DFT results

When HfZrTi₂S₈ (Cmm2) (+2% biaxial strain in the (001) plane) is calculated with GGA-PBE, the a-axis length is 8.665 Å, the unit-cell edge length b is 8.675 Å, the c lattice constant is 7.040 Å, the ρ_calc is 3.903 g/cm³, the avg. NN distance r_NN is 2.396 Å and the shortest S nearest-neighbour distance is 2.317 Å.
We ran EAM (force field) on CoCuAl₃ (P3m1) (-1% biaxial strain in the (11-20) plane) and found that its total energy per atom referenced to zero strain is 0.805 meV/atom and its mean in-plane stress σ_∥ (positive = tensile) is -0.823 GPa.